compound & case & functional & remark & result \\
\hline
gas-phase reaction SnH3(OH) → SnH2 + H2O & - & transition-state theory on PBE0-D3(BJ) & not checked against measurements & decadic logarithm of k∞ in s⁻¹ at a temperature of 200 °C -8.4; decadic logarithm of k∞ in s⁻¹ at a temperature of 300 °C -4.6; decadic logarithm of k∞ in s⁻¹ at a temperature of 400 °C -1.9 \\
adsorbed OH on Mo(110) with preadsorbed F at 7.1 atoms/nm² & 1.12 nm² cell & optB88-vdW//rev-vdW-DF2 & the same calculation in rev-vdW-DF2 missed its lab check on clean surfaces & energy of formation from H$_2$O(g) and H$_2$(g) -1.24 eV; adsorption energy difference from the bare surface (positive if weaker) 0.23 eV \\